Simulation summary

Y3Sc2AlN6 (Cm, #8) / DFT (PBE) (remark: doubtful: it includes the strain energy of another functional's geometry) / formation enthalpy: -1.79 eV atom⁻¹
AuCu3-type ThSn3 / PET-MAD-S 1.6 (machine-learned potential) / formation enthalpy: -0.45 eV atom⁻¹
ZrVF6 (Fm-3m, #225) / DFT-LDA / formation enthalpy: -3.53 eV atom⁻¹
Ga5AlAs6 (Cm, #8) / revPBE+D3 (remark: doubtful: it includes the strain energy of another functional's geometry) / formation enthalpy: -0.40 eV atom⁻¹
Al3V3As8 (P-6, #174) / DFT (PBEsol) / formation enthalpy: 0.09 eV atom⁻¹
InAl2GaO6 (R3, #146) / r2SCAN meta-GGA / formation enthalpy: -2.57 eV atom⁻¹
Tl5MnF9 (Pmc21, #26) / PBE+U / formation enthalpy: -2.25 eV atom⁻¹
SrZrIn3Sn3 (P4mm, #99) / DFT (PBE) / formation enthalpy: -0.25 eV atom⁻¹
ScAlP2 (P3m1, #156) / DFT-LDA / formation enthalpy: -0.73 eV atom⁻¹
Pb2TiSnO6 (I4mm, #107) / DFT (PBE) (remark: doubtful: it includes the strain energy of another functional's geometry) / formation enthalpy: -1.92 eV atom⁻¹
ScGaO3 (C2/m, #12) / DFT (PBEsol) / formation enthalpy: -2.81 eV atom⁻¹
TaNbO5 (P21/m, #11) / DFT (PBEsol) / formation enthalpy: -2.79 eV atom⁻¹
RhCo (P3m1, #156) / DFT (PBE) (remark: not the ground state) / formation enthalpy: 0.07 eV atom⁻¹
FeCo3GeSi3 (R3, #146) / PET-OMat-S (machine-learned potential) / formation enthalpy: -0.47 eV atom⁻¹
MgC6 (P6/mmm, #191) / optB88-vdW (remark: doubtful: it includes the strain energy of another functional's geometry) / formation enthalpy: 0.22 eV atom⁻¹
TaAlB4 (Pmmm, #47) / DFT (PBE) / formation enthalpy: -0.30 eV atom⁻¹